First-principles data

Li6Ca3MgP2N8 in No. 1
functional: a fit to the RPA's screening (on r2SCAN's bands)
inverse range of the screening: 1.35 Å⁻¹

Ga16BiAs15 in No. 115
functional: a fit to the RPA's screening (on r2SCAN's bands)
inverse range of the screening: 1.19 Å⁻¹

HgBeF4 in I41/amd
functional: a fit to the RPA's screening (on r2SCAN's bands)
inverse range of the screening: 1.41 Å⁻¹

In3AlSb2As2 in No. 5
functional: a fit to the RPA's screening (on r2SCAN's bands)
inverse range of the screening: 1.13 Å⁻¹

BaZn(PO4)F in No. 14
functional: a fit to the RPA's screening (on r2SCAN's bands)
inverse range of the screening: 1.39 Å⁻¹

MgZn2O3 in No. 36
functional: a fit to the RPA's screening (on r2SCAN's bands)
inverse range of the screening: 1.38 Å⁻¹

ZnSc3InGa4TiO15 in No. 12
functional: a fit to the RPA's screening (on r2SCAN's bands)
inverse range of the screening: 1.39 Å⁻¹

LiGeB6 in Cmce
functional: a fit to the RPA's screening (on r2SCAN's bands)
inverse range of the screening: 1.39 Å⁻¹

Li3Cu2Al5S10 in I-42d
functional: a fit to the RPA's screening (on r2SCAN's bands)
inverse range of the screening: 1.24 Å⁻¹

Li4Sr4Ga3AlN8 in No. 6
functional: a fit to the RPA's screening (on r2SCAN's bands)
inverse range of the screening: 1.33 Å⁻¹

La4O4SeS2 in No. 38
functional: a fit to the RPA's screening (on r2SCAN's bands)
inverse range of the screening: 1.31 Å⁻¹

Ba4O(O2)3 in No. 12
functional: a fit to the RPA's screening (on r2SCAN's bands)
inverse range of the screening: 1.37 Å⁻¹

Bi6O8Te in No. 148
functional: a fit to the RPA's screening (on r2SCAN's bands)
inverse range of the screening: 1.18 Å⁻¹

Si3As2H6 in No. 217
functional: a fit to the RPA's screening (on r2SCAN's bands)
inverse range of the screening: 1.11 Å⁻¹

Sr4YO4N in No. 87
functional: a fit to the RPA's screening (on r2SCAN's bands)
inverse range of the screening: 1.36 Å⁻¹

LiBaAl3N4 in No. 84
functional: a fit to the RPA's screening (on r2SCAN's bands)
inverse range of the screening: 1.35 Å⁻¹